We ran ωB97M-V with measured sublimation enthalpies on the reaction Ru(EtCp)(dmpd)(g) + 25 H2O(g) → Ru(s) + 11 CO2(g) + 3 CO(g) + 35 H2(g) (dmpd: 2,4-dimethylpentadienyl) (remark: this method missed its lab check) and found that its change in enthalpy on reaction, ΔH, at 298 K is 13.53 eV. We ran CCSD(T) with measured sublimation enthalpies on the reaction Ir(CH2CHCHCH2)Cp(g) + 2/3 O2(g) → Ir(s) + CpH(g) + 5/6 CH2CHCHCH2(g) + 2/3 CO2(g) and found that its change in enthalpy on reaction, ΔH, at 298 K is -2.94 eV. When the reaction Mo(N(CH3)2)4(g) → Mo(s) + 8/3 CH3NCH2(g) + 2/3 N2(g) + 8/3 CH4(g) is calculated with ωB97M(2) with measured sublimation enthalpies (remark: the same calculation in ωB97M-V missed its lab check), the change in enthalpy on reaction, ΔH, at 298 K is -0.93 eV. When the reaction TiBr4(g) + 2 SiH3Cl(g) → TiSi2(s) + 4 HBr(g) + 2 HCl(g) is calculated with CCSD(T) with measured sublimation enthalpies and rev-vdW-DF2's formation energy of the solid, the change in enthalpy on reaction, ΔH, at 298 K is 3.60 eV. When the reaction Ni(tmeda)Cl2(g) + SiH4(g) → Ni(s) + tmeda(g) + SiCl2(g) + 2 H2(g) (tmeda: tetramethylethylenediamine) is calculated with CCSD(T) with measured sublimation enthalpies, the change in enthalpy on reaction, ΔH, at 298 K is 1.46 eV. We ran ωB97M-V with measured sublimation enthalpies on the reaction W(CH3)6(g) + 6 H2O2(g) → W(s) + 6 CO2(g) + 15 H2(g) (remark: this method missed its lab check) and found that its change in enthalpy on reaction, ΔH, at 298 K is -18.19 eV. We ran ωB97M-V with measured sublimation enthalpies on the reaction Cu(acac)2(g) + SiH4(g) → Cu(s) + SiH3OC(CH3)(CHC(CH3)(O))(g) + CH3CHCH2(g) + 1/2 C2H4(g) + CO2(g) (acac: acetylacetonate) (remark: this method missed its lab check) and found that its change in enthalpy on reaction, ΔH, at 298 K is -0.67 eV. We ran CCSD(T) with measured sublimation enthalpies on PtF6(g) + 3 H2O(g) → Pt(s) + 3/2 O2(g) + 6 HF(g) and found that its change in enthalpy on reaction, ΔH, at 298 K is -3.98 eV. We ran ωB97M-V with measured sublimation enthalpies and rev-vdW-DF2's formation energy of the solid on the reaction Ni(CH2CHCH2)Cp(g) + 3 SiH3N(CH3)2(g) → NiSi2(s) + CpH(g) + SiH3CH2CHCH2(g) + 3 HN(CH3)2(g) + H2(g) (remark: this method missed its lab check) and found that its change in enthalpy on reaction, ΔH, at 298 K is -1.74 eV. We ran ωB97M-V with measured sublimation enthalpies and rev-vdW-DF2's formation energy of the solid on the reaction Co(iPr-amd)2(g) + 2 SiH2Cl2(g) → CoSi2(s) + 2 CH3CH(CH3)NCCH2(g) + 2 CH3CN(g) + C2H4(g) + 3 H2(g) + 4 HCl(g) (iPr-amd: N,N'-diisopropylacetamidinate) (remark: this method missed its lab check) and found that its change in enthalpy on reaction, ΔH, at 298 K is 7.47 eV. We ran CCSD(T) with measured sublimation enthalpies on the reaction Rh(MeCp)(chd)(g) + 33/4 CH3OH(g) → Rh(s) + 33/4 CO(g) + 12 CH4(g) (chd: 1,3-cyclohexadiene) and found that its change in enthalpy on reaction, ΔH, at 298 K is -3.74 eV. When the reaction Ru(acac)2(CO)2(g) + Al(CH3CH(CH2)CH3)3(g) → RuAl(s) + 9/2 CH3C(CH2)CH3(g) + 6 CO(g) + 5/2 H2(g) (acac: acetylacetonate) is calculated with ωB97M(2) with measured sublimation enthalpies and rev-vdW-DF2's formation energy of the solid (remark: the same calculation in ωB97M-V missed its lab check), the change in enthalpy on reaction, ΔH, at 298 K is 5.38 eV. We ran CCSD(T) with measured sublimation enthalpies and rev-vdW-DF2's formation energy of the solid on the reaction Ni(dmap)2(g) + 5 AlH3(N(CH3)3)(g) → NiAl3(s) + 2 AlH2(dmap)(g) + 5 N(CH3)3(g) + 11/2 H2(g) (dmap: 1-dimethylamino-2-propoxide) and found that its change in enthalpy on reaction, ΔH, at 298 K is -3.18 eV.